Relaxed structures from a DFT study of the reaction NH2N(CH3)2(g) → NH2* + N(CH3)2* (dissociative adsorption; NH2 goes to the As atom and N(CH3)2 to the Ga atom) at two bonded surface atoms (bare Ga and bare As) on clean GaAs(110)

They can include metastable forms and reference structures, such as a clean host or a free molecule. Learned potentials proposed many of the starting structures, and made any amorphous part.

A slab (As30C2Ga30H20N2), relaxed in r2SCAN+rVV10 with the first 24 atoms held:
84
Lattice="11.9806 0 0 0 11.2954 0 0 0 27.5" pbc="T T F"
H 0 0.529 6.033
H 3.994 0.529 6.033
H 7.987 0.529 6.033
H 1.997 3.73 6
H 5.99 3.73 6
H 9.984 3.73 6
H 0 6.176 6.033
H 3.994 6.176 6.033
H 7.987 6.176 6.033
H 1.997 9.378 6
H 5.99 9.378 6
H 9.984 9.378 6
As 0 1.412 7.282
As 3.994 1.412 7.282
As 7.987 1.412 7.282
Ga 1.997 2.824 7.282
Ga 5.99 2.824 7.282
Ga 9.984 2.824 7.282
As 0 7.06 7.282
As 3.994 7.06 7.282
As 7.987 7.06 7.282
Ga 1.997 8.472 7.282
Ga 5.99 8.472 7.282
Ga 9.984 8.472 7.282
Ga 0 5.571 9.241
Ga 3.997 5.571 9.24
Ga 7.983 5.568 9.237
Ga 0.001 11.224 9.244
Ga 3.991 11.224 9.243
Ga 7.988 11.224 9.246
As 1.997 4.162 9.293
As 5.99 4.154 9.294
As 9.983 4.16 9.295
As 1.995 9.809 9.292
As 5.99 9.814 9.289
As 9.985 9.81 9.29
As 0 1.316 11.271
As 3.99 1.317 11.266
As 7.988 1.314 11.272
Ga 1.996 2.739 11.263
Ga 5.99 2.731 11.262
Ga 9.982 2.738 11.265
As 0 6.961 11.268
As 3.996 6.967 11.262
As 7.986 6.969 11.255
Ga 1.996 8.383 11.258
Ga 5.99 8.394 11.257
Ga 9.986 8.386 11.255
As 2.005 9.823 13.248
As 5.987 9.846 13.244
As 9.972 9.825 13.245
As 5.99 4.132 13.251
As 2.001 4.17 13.263
As 9.976 4.166 13.268
Ga 4.016 5.574 13.306
Ga 7.964 5.576 13.293
Ga 11.978 5.58 13.325
Ga 11.979 11.231 13.331
Ga 3.991 11.27 13.345
Ga 7.984 11.27 13.358
Ga 2.003 2.33 14.828
Ga 9.977 2.33 14.844
Ga 1.983 7.996 14.81
Ga 5.983 8.017 14.796
Ga 10.009 7.998 14.806
Ga 6.011 2.518 15.093
As 7.985 6.828 15.44
As 0.003 1.145 15.484
As 7.992 1.146 15.505
As 3.999 1.161 15.483
As 0.002 6.79 15.49
As 3.995 6.814 15.46
H 6.699 4.691 16.271
N 6.062 3.964 16.62
H 5.135 4.421 16.677
H 5.845 1.639 17.849
N 6.543 3.61 17.929
H 7.116 5.576 18.351
C 5.725 2.533 18.459
H 4.656 2.797 18.499
C 6.492 4.793 18.782
H 5.465 5.175 18.901
H 6.07 2.315 19.469
H 6.887 4.528 19.762

A slab (As30C2Ga30H20N2), relaxed in r2SCAN+rVV10 with the first 24 atoms held:
84
Lattice="11.9806 0 0 0 11.2954 0 0 0 27.5" pbc="T T F"
H 0 0.529 6.033
H 3.994 0.529 6.033
H 7.987 0.529 6.033
H 1.997 3.73 6
H 5.99 3.73 6
H 9.984 3.73 6
H 0 6.176 6.033
H 3.994 6.176 6.033
H 7.987 6.176 6.033
H 1.997 9.378 6
H 5.99 9.378 6
H 9.984 9.378 6
As 0 1.412 7.282
As 3.994 1.412 7.282
As 7.987 1.412 7.282
Ga 1.997 2.824 7.282
Ga 5.99 2.824 7.282
Ga 9.984 2.824 7.282
As 0 7.06 7.282
As 3.994 7.06 7.282
As 7.987 7.06 7.282
Ga 1.997 8.472 7.282
Ga 5.99 8.472 7.282
Ga 9.984 8.472 7.282
Ga 0.001 5.572 9.241
Ga 3.997 5.569 9.237
Ga 7.983 5.57 9.24
Ga 0 11.223 9.244
Ga 3.992 11.224 9.245
Ga 7.99 11.223 9.244
As 1.997 4.16 9.295
As 5.99 4.154 9.294
As 9.984 4.161 9.293
As 1.995 9.81 9.29
As 5.991 9.814 9.289
As 9.985 9.809 9.292
As 0 1.315 11.271
As 3.992 1.314 11.272
As 7.99 1.316 11.267
Ga 1.998 2.737 11.266
Ga 5.99 2.731 11.262
Ga 9.984 2.739 11.263
As 0 6.961 11.268
As 3.995 6.969 11.255
As 7.985 6.966 11.262
Ga 1.995 8.385 11.255
Ga 5.991 8.394 11.257
Ga 9.984 8.384 11.259
As 2.007 9.825 13.245
As 5.993 9.845 13.244
As 5.991 4.132 13.251
As 2.004 4.166 13.269
As 9.979 4.17 13.264
Ga 0.002 5.58 13.325
Ga 4.016 5.575 13.293
Ga 7.964 5.575 13.307
As 9.974 9.823 13.25
Ga 0 11.232 13.332
Ga 7.988 11.27 13.348
Ga 3.996 11.27 13.358
Ga 2.005 2.33 14.845
Ga 9.979 2.331 14.83
Ga 1.969 7.998 14.805
Ga 5.998 8.016 14.797
Ga 9.995 7.994 14.812
Ga 5.972 2.52 15.093
As 3.994 6.829 15.438
As 3.99 1.146 15.504
As 11.978 1.146 15.485
As 7.982 1.163 15.486
As 7.984 6.812 15.463
As 11.978 6.79 15.49
H 5.293 4.697 16.267
N 5.911 3.961 16.629
H 6.839 4.407 16.724
H 6.133 1.638 17.84
N 5.378 3.589 17.913
H 4.761 5.545 18.316
C 6.193 2.524 18.472
H 7.251 2.816 18.578
C 5.367 4.764 18.776
H 6.382 5.155 18.957
H 5.796 2.277 19.455
H 4.918 4.487 19.729

A slab (As30C2Ga30H20N2), relaxed in r2SCAN+rVV10 with the first 24 atoms held:
84
Lattice="11.9806 0 0 0 11.2954 0 0 0 27.5" pbc="T T F"
H 0 0.529 6.033
H 3.994 0.529 6.033
H 7.987 0.529 6.033
H 1.997 3.73 6
H 5.99 3.73 6
H 9.984 3.73 6
H 0 6.176 6.033
H 3.994 6.176 6.033
H 7.987 6.176 6.033
H 1.997 9.378 6
H 5.99 9.378 6
H 9.984 9.378 6
As 0 1.412 7.282
As 3.994 1.412 7.282
As 7.987 1.412 7.282
Ga 1.997 2.824 7.282
Ga 5.99 2.824 7.282
Ga 9.984 2.824 7.282
As 0 7.06 7.282
As 3.994 7.06 7.282
As 7.987 7.06 7.282
Ga 1.997 8.472 7.282
Ga 5.99 8.472 7.282
Ga 9.984 8.472 7.282
Ga 0.007 5.566 9.238
Ga 3.984 5.567 9.238
Ga 7.99 5.566 9.233
Ga 0.002 11.229 9.247
Ga 3.991 11.225 9.237
Ga 7.987 11.223 9.245
As 1.996 4.147 9.318
As 5.988 4.167 9.289
As 9.987 4.162 9.289
As 1.995 9.811 9.287
As 5.989 9.808 9.289
As 9.987 9.809 9.292
As 3.992 1.337 11.244
Ga 1.989 8.371 11.238
Ga 6.001 8.355 11.235
Ga 9.988 8.367 11.247
As -0.001 1.338 11.267
As 7.981 1.342 11.257
Ga 1.995 2.76 11.333
Ga 5.984 2.759 11.266
Ga 9.984 2.755 11.267
As 0.005 6.939 11.274
As 7.995 6.94 11.263
As 3.989 6.95 11.266
As 6.002 9.815 13.192
As 1.991 9.853 13.187
As 9.975 9.852 13.2
As 5.977 4.168 13.29
As 9.994 4.174 13.283
Ga 3.965 5.584 13.335
Ga 7.982 5.58 13.339
Ga 4.01 11.227 13.257
Ga 7.98 11.255 13.301
Ga 11.977 11.264 13.317
As 2.005 4.113 13.397
Ga 0.028 5.58 13.357
Ga 5.991 2.305 14.836
Ga 9.999 2.317 14.828
Ga 5.999 8.03 14.789
Ga 1.964 8.068 14.771
Ga 9.925 8.056 14.774
Ga 2.064 2.377 15.176
As 4.063 1.008 15.413
As 3.969 6.901 15.441
As 11.935 6.92 15.442
As 8.002 1.13 15.477
As 11.97 1.099 15.484
As 7.973 6.827 15.482
H 3.582 4.624 16.563
H 1.235 5.03 16.727
N 2.256 3.246 17.159
N 3.56 3.854 17.237
H 0.214 3.715 17.332
C 1.18 4.21 17.439
H 3.032 1.465 17.951
H 1.265 1.655 18.098
C 2.225 2.164 18.157
H 3.637 4.297 18.156
H 1.282 4.605 18.457
H 2.352 2.594 19.157
